Computed values

hydrogen-terminated Ge(110) surface, reaction Si2Cl6(g) + H* → SiCl3* + SiHCl3(g) (exchange with a surface group; the two bonds swap partners) at a surface Ge atom, 1.36 nm² cell by transition-state theory on rev-vdW-DF2//r2SCAN+rVV10 (remark: not checked against measurements) → log10 of the number of barrier crossings per second per free site from the gas at 1 Torr, 300 °C -16.2, log10 of the number of barrier crossings per second per free site from the gas at 1 Torr, 400 °C -13.7, log10 of the number of barrier crossings per second per free site from the gas at 1 Torr, 500 °C -11.9, base-10 logarithm of the rate constant (s⁻¹) at 300 °C, with the adsorbed state as the initial state -6.7, base-10 logarithm of the rate constant (s⁻¹) at 400 °C, with the adsorbed state as the initial state -3.9, base-10 logarithm of the rate constant (s⁻¹) at 500 °C, with the adsorbed state as the initial state -1.8
NH2/NH-terminated β-Si3N4(0001) (6.0 NH2/nm², 6.0 NH/nm²), etch step (*N)SnF3 + HCl(g) → *NH + SnClF3(g) (HCl breaking the last Sn-N back bond; once the site has reacted with 2 HF; Sn in place of the reacting Si atom; the site also has a dative bond to *NH; the site also has a dative bond to *NH2), 1.50 nm² cell by transition-state theory on r2SCAN+rVV10 (remark: this method missed its lab check on barriers; a higher saddle may lie on the way; the products lie above the transition state; the saddle covers only a later part of the step) → decadic logarithm of the barrier-crossing frequency per vacant site in s⁻¹ from the gas at 1 Torr and 250 °C -0.9, decadic logarithm of the barrier-crossing frequency per vacant site in s⁻¹ from the gas at 1 Torr and 600 °C 0.3
H-saturated diamond(110), reaction NH2(g) + H* → NH3(g) (abstraction by a radical) at a surface C atom, 1.07 nm² cell by transition-state theory on HSE06-D3(BJ)//r2SCAN+rVV10 with a ωB97M-V cluster correction (remark: r2SCAN+rVV10 missed its lab check on barriers) → log10 of the number of barrier crossings per second per free site from the gas at 1 Torr, 700 °C 2.6, log10 of the number of barrier crossings per second per free site from the gas at 1 Torr, 900 °C 2.9, log10 of the number of barrier crossings per second per free site from the gas at 1 Torr, 1100 °C 3.1
(101)-oriented alpha-cristobalite SiO2 with a silanol number of 4.9 OH/nm2 (all single silanols), reaction B-O-H* + AlMe3 → B-O-AlMe2* + CH4 (next cycle's ligand exchange; following O-H* + BCl3 → O-BCl2* + HCl and then O-BCl2* + H2O → O-BCl(OH)* + HCl and then O-BCl(OH)* + H2O → O-B(OH)2* + HCl; the grafted B is bonded to one O of the surface), 1.63 nm² cell by transition-state theory on RPBE//r2SCAN+rVV10 (remark: r2SCAN+rVV10 missed its lab check on barriers) → log10 of the number of barrier crossings per second per free site from the gas at 1 Torr and 200 °C -1.5, log10 of the number of barrier crossings per second per free site from the gas at 1 Torr and 300 °C -1.2, log10 of the number of barrier crossings per second per free site from the gas at 1 Torr and 400 °C -1.0, log_10 k(100 °C) for barrier crossing by the adsorbed reactant (k in s⁻¹) 9.8
clean Si(111)-2×2 with adatoms, reaction GeH3SiH3(g) → GeH2SiH3* + H* (dissociative adsorption; GeH2SiH3 goes to the Si adatom and H to the Si rest atom) at an adatom and the nearest rest atom (bare Si and bare Si), 1.54 nm² cell by transition-state theory on HSE06-D3(BJ)//r2SCAN+rVV10 (remark: r2SCAN+rVV10 missed its lab check on barriers) → log10 of the number of barrier crossings per second per free site from the gas at 1 Torr, 400 °C 3.5, log10 of the number of barrier crossings per second per free site from the gas at 1 Torr, 600 °C 3.3, log10 of the number of barrier crossings per second per free site from the gas at 1 Torr, 800 °C 3.2, log10 of the number of barrier crossings per second per free site from the gas at 1 Torr, 1000 °C 3.2, base-10 logarithm of the rate constant (s⁻¹) at 400 °C, with the adsorbed state as the initial state 9.9, base-10 logarithm of the rate constant (s⁻¹) at 600 °C, with the adsorbed state as the initial state 10.4
hydroxylated Al2O3(0001) of the α phase, with 15.3 bridging OH groups per nm², reaction O-H* + GeCl4 → O-GeCl3* + HCl (first ligand exchange), 1.37 nm² cell by transition-state theory on rev-vdW-DF2//r2SCAN+rVV10 (remark: r2SCAN+rVV10 missed its lab check on barriers) → log10 of the number of barrier crossings per second per free site from the gas at 1 Torr and 100 °C -0.7, log10 of the number of barrier crossings per second per free site from the gas at 1 Torr and 200 °C -0.3, log10 of the number of barrier crossings per second per free site from the gas at 1 Torr and 300 °C 0.0, log10 of the number of barrier crossings per second per free site from the gas at 1 Torr and 400 °C 0.2, log_10 k(100 °C) for barrier crossing by the adsorbed reactant (k in s⁻¹) 5.2, log_10 k(200 °C) for barrier crossing by the adsorbed reactant (k in s⁻¹) 6.6
AlN(10-10), with one OH on each top Al and one H on each top N, reaction O-H* + Si2Cl6 → O-Si(SiCl3)Cl2* + HCl (first ligand exchange; SiCl3 = trichlorosilyl), 0.93 nm² cell by transition-state theory on HSE06-D3(BJ)//r2SCAN+rVV10 (remark: r2SCAN+rVV10 missed its lab check on barriers; a barrierless path may exist; a lower path may exist) → log10 of the number of barrier crossings per second per free site from the gas at 1 Torr, 100 °C 3.4, log10 of the number of barrier crossings per second per free site from the gas at 1 Torr, 200 °C 2.5, log10 of the number of barrier crossings per second per free site from the gas at 1 Torr, 300 °C 2.0, log10 of the number of barrier crossings per second per free site from the gas at 1 Torr, 400 °C 1.6, base-10 logarithm of the rate constant (s⁻¹) at 100 °C, with the adsorbed state as the initial state 5.9, base-10 logarithm of the rate constant (s⁻¹) at 200 °C, with the adsorbed state as the initial state 7.1